In$_3$GaN$_4$ in Cm; r2SCAN; stiffness coefficient c$_{44}$ 62.5 GPa; stiffness coefficient c$_{55}$ 72.3 GPa; stiffness coefficient c$_{66}$ 58.5 GPa; stiffness coefficient c$_{15}$ 14.7 GPa; stiffness coefficient c$_{25}$ -7.6 GPa; stiffness coefficient c$_{35}$ -5.4 GPa
Ti$_2$AuSi$_2$ in P4/mbm; r2SCAN; stiffness coefficient c$_{11}$ 258 GPa; stiffness coefficient c$_{12}$ 124 GPa; stiffness coefficient c$_{13}$ 113 GPa; stiffness coefficient c$_{33}$ 216 GPa; stiffness coefficient c$_{44}$ 120 GPa; stiffness coefficient c$_{66}$ 94.7 GPa